[GGA-PBEsol] Rh (space group Fm-3m, No. 225), molybdenum as a solute on the (111) face, unreconstructed, with the B step (close-packed, with a triangular microfacet), on the vicinal (332) surface with terraces 12.3 Å wide, one Mo per 8.0 Å of step, with Mo as an adatom on the terrace, in an hcp hollow: Mo site moment, m(Mo) = 0.0 Bohr magnetons